{"compound": "hexagonal ZnTe", "space_group": "#181", "system": "(112̄0) slab, 5.0 Å slab", "method": "HSE06 hybrid DFT", "mean NN distance [Å]": 2.580, "slab thickness between the outermost nuclei [Å]": 3.944, "minimum nearest-neighbour distance [Å]": 2.505}
{"compound": "rhombohedral Sc₃VO₆", "space_group": "#148", "method": "r2SCAN meta-GGA", "lattice constant a [Å]": 8.815, "lattice parameter c [Å]": 10.22}
{"compound": "tetragonal Li₄UO₅", "space_group": "#87", "system": "(110) slab, 9.5 Å slab", "method": "sX-LDA", "theoretical electronic band gap [eV]": 3.77}
{"compound": "trigonal CoNiCu₆", "space_group": "#156", "system": "(112̄0) slab, 6.2 Å slab", "method": "DFT (PBEsol)", "theoretical electronic band gap [eV]": 0.00}